Calculated properties

the gas-phase ligand exchange RhF6 + Si2H6 → RhHF5 + SiH3SiH2F was studied in PW6B95-D3(BJ)//ωB97X-D3(BJ) (remark: not checked against measurements; a species has a lower, rearranged form), where its molar reaction enthalpy Δ_rH at T = 298 K equals -176.3 kJ mol⁻¹.
the gas-phase reaction Si5H12 + H2O → Si(SiH3)3(OH) + SiH4 was studied in r2SCAN-D4//PBE0-D3(BJ) (remark: not checked against measurements), where its ΔH(298 K) of reaction equals -42.5 kJ mol⁻¹.
the gas-phase reaction CH3C(CH2)NCH2 → CH3CCH2 + CH2N was studied in PBE0-D3(BJ) (remark: not checked against measurements), where its enthalpy change for the reaction at 298 K equals 347.6 kJ mol⁻¹ and its reaction entropy at 298 K and 1 bar equals 180 J/(mol K).
the gas-phase oxidative addition Pt(CH2CHCH2)2 + HI → PtH(CH2CHCH2)2I was studied in CCSD(T)//ωB97X-D3(BJ) (remark: the same calculation in ωB97M-V missed its lab check on transition metals' reaction enthalpies; a species has a lower, rearranged form), where its molar reaction enthalpy Δ_rH at T = 298 K equals -36.9 kJ mol⁻¹.